Computed values

r²SCAN gives SnC [P-6m2] a N(E) within ~0.2 eV of EF of 0.444 states/eV per atom and an avg. Fermi velocity vF of 8.237 10⁵ m/s.
GGA-PBE predicts that S4 Sn1 Ti1 [Cmmm, no. 65] (with the lattice vectors of HfSnS4) (remark: doubtful) has a N(E) within ~0.2 eV of EF of 0.203 states/eV per atom.
WC predicts that ordered Sn0.5Ge0.5 [F-43m, no. 216] (remark: doubtful) has a N(E) within ~0.2 eV of EF of 0.051 states/eV per atom.
GGA-PBEsol gives Al1 Co1 [R-3m, no. 166] a N(E) within ~0.2 eV of EF of 0.899 states/eV per atom, an avg. Fermi velocity vF of 3.480 10⁵ m/s, a spin polarization near the Fermi level of -24.64 % and a largest local spin magnetic moment μ_spin of 0.619 μB.